Simulation summary

At the r²SCAN level, neutral interstitial carbon in orthorhombic Ti₃MoAl₈ intermetallic [No. 38] (36-atom cell, chemical potentials of the pure elements) shows an E_form of 0.2 eV.

At the GGA-PBEsol level, cubic LiBeIrCu intermetallic [No. 216] shows a density of states within about 0.4 eV of the Fermi energy of 0.261 states/eV per atom.

At the r²SCAN level, Li2TaNbO6 [R3] (remark: doubtful: it includes the strain energy of another functional's geometry) shows a LiNbO₃–LiTaO₃ mixing energy (R3c endmembers as reference) of 2.005 meV/atom.

At the revPBE level, a neutral tellurium-on-antimony antisite defect in a sheet of Sb₂Te₃ (antimony(III) telluride) (supercell of 35 atoms) (remark: doubtful) shows a net spin magnetisation per cell of 0.474 Bohr magnetons and a largest single-site spin moment (m_max) of 0.060 Bohr magnetons.